With r²SCAN+rVV10, we obtain for BiIn2O3F3 (No. 62) a ΔEf of -2.19 eV per atom.

With r²SCAN+rVV10, we obtain for CsCuTe (No. 63) a magnetization M of 0.00 μB/atom.

With DFT (r2SCAN), we obtain for Cu5Au3Te (Cmcm) a magnetization M of 0.00 μB/atom.

With DD-RSH-CAM with spin-orbit coupling, we obtain for Ba2La(CO3)3F (P21/m) a theoretical bandgap of 9.15 eV.

Calculations on Hf3TiWC4 (No. 8) with DFT (r2SCAN) yield a compression modulus of 227 GPa.

With DFT (r2SCAN), we obtain for ordered CoSe0.5S1.5 (No. 148) a D_calc of 5.45 g/cm3, an energy above the convex hull of competing phases of 33 meV per atom, an atomisation energy per atom of 3.87 eV per atom and a density of states at the Fermi energy of 0.29 per eV per atom.

Calculations on Sr3(AsO4)2 (No. 166) (atoms: as cut) with G0W0@r²SCAN yield a one-shot GW band gap of 7.39 eV.

With r²SCAN+rVV10, we obtain for an interstitial H atom in ZnBeTe2 (No. 122) a H–host binding energy for a single guest atom of -2.04 eV, a relaxation volume of one H interstitial of 4.5 Å³ and a change in the cell's net magnetic moment due to a single hydrogen interstitial of 0.00 Bohr magnetons.